Simulation summary

With r2SCAN, we obtain for SrMg<sub>3</sub>Ag (No. 11) a DOS at E<sub>F</sub> of 0.52 per eV per atom.

Calculations on La<sub>6</sub>Cu<sub>2</sub>Ag (No. 71) with r2SCAN yield a DOS at E<sub>F</sub> of 1.12 per eV per atom.

Calculations on Pd<sub>3</sub>Al<sub>7</sub> (No. 229) with r2SCAN yield a DOS at E<sub>F</sub> of 0.25 per eV per atom.

With r2SCAN, we obtain for La<sub>3</sub>AuZn<sub>3</sub> (No. 44) a DOS at E<sub>F</sub> of 0.90 per eV per atom.

With r2SCAN, we obtain for CaRhB<sub>4</sub> (No. 65) a DOS at E<sub>F</sub> of 0.12 per eV per atom.

With r2SCAN, we obtain for Sc3Zr3IrTe2 (P-62m) a DOS at E<sub>F</sub> of 0.94 per eV per atom.

With r2SCAN, we obtain for full-Heusler Rh<sub>2</sub>MnGe a DOS at E<sub>F</sub> of 0.28 per eV per atom.

With r2SCAN, we obtain for Y<sub>3</sub>Ir<sub>2</sub>Pd (No. 123) a DOS at E<sub>F</sub> of 0.38 per eV per atom.

With r2SCAN, we obtain for Mg3Ni2Ga2 (Pbcm) a DOS at E<sub>F</sub> of 0.37 per eV per atom.

With r2SCAN, we obtain for Y<sub>3</sub>Ni<sub>4</sub>Ga<sub>2</sub> (No. 12) a DOS at E<sub>F</sub> of 0.59 per eV per atom.

With r2SCAN+rVV10, we obtain for RbCuPuTeSe<sub>2</sub> (No. 11) a DOS at E<sub>F</sub> of 0.44 per eV per atom.

With r2SCAN, we obtain for NiCu<sub>5</sub>Al<sub>6</sub> (No. 65) a DOS at E<sub>F</sub> of 0.19 per eV per atom.

With r2SCAN, we obtain for V<sub>12</sub>W<sub>3</sub>Mo (No. 123) a DOS at E<sub>F</sub> of 1.20 per eV per atom.

With r2SCAN, we obtain for PdAu<sub>5</sub>Zn<sub>4</sub> (No. 123) a DOS at E<sub>F</sub> of 0.28 per eV per atom.

With r2SCAN, we obtain for Ag4Zn2Ga5 (C2/m) a DOS at E<sub>F</sub> of 0.28 per eV per atom.

With r2SCAN, we obtain for Ta4WRu3 (I4/mmm) a DOS at E<sub>F</sub> of 0.68 per eV per atom.

With r2SCAN, we obtain for Sc4GaO (Cmcm) a DOS at E<sub>F</sub> of 0.64 per eV per atom.

With r2SCAN, we obtain for YCoIr (No. 74) a DOS at E<sub>F</sub> of 0.58 per eV per atom.

With r2SCAN+rVV10, we obtain for BaIn2SnBi2 (Pmc21) a DOS at E<sub>F</sub> of 0.39 per eV per atom.

With r2SCAN, we obtain for BaPtIn3 (P4/nmm) a DOS at E<sub>F</sub> of 0.53 per eV per atom.

Calculations on AgRh2F11 (I4/mcm) with r2SCAN yield a DOS at E<sub>F</sub> of 0.52 per eV per atom.

With r2SCAN, we obtain for ScMgGa<sub>2</sub> (No. 123) a DOS at E<sub>F</sub> of 0.27 per eV per atom.

Calculations on SrAgGe (No. 44) with r2SCAN yield a DOS at E<sub>F</sub> of 0.30 per eV per atom.

Calculations on TiMo3Mn2B4 (Amm2) with r2SCAN yield a DOS at E<sub>F</sub> of 0.40 per eV per atom.

With r2SCAN, we obtain for NiCu<sub>2</sub>Sn<sub>4</sub> (No. 12) a DOS at E<sub>F</sub> of 0.33 per eV per atom.

Calculations on Sr6IrBi2 (P-62m) with r2SCAN+rVV10 yield a DOS at E<sub>F</sub> of 0.29 per eV per atom.

With r2SCAN+U, we obtain for Sr6FeTi3O14 (P4mm) a DOS at E<sub>F</sub> of 0.028 per eV per atom.

With r2SCAN, we obtain for La<sub>2</sub>MnGe<sub>3</sub> (No. 25) a DOS at E<sub>F</sub> of 0.48 per eV per atom.

Calculations on La8As3Se4S (R-3m) with r2SCAN+rVV10 yield a DOS at E<sub>F</sub> of 0.36 per eV per atom.

Calculations on Sc<sub>4</sub>CuAl<sub>3</sub> (No. 123) with r2SCAN yield a DOS at E<sub>F</sub> of 0.58 per eV per atom.

With r2SCAN, we obtain for CrTi<sub>4</sub>Se<sub>8</sub> (No. 166) a DOS at E<sub>F</sub> of 0.47 per eV per atom.

With r2SCAN+rVV10, we obtain for RuCuSb<sub>6</sub> (No. 12) a DOS at E<sub>F</sub> of 0.37 per eV per atom.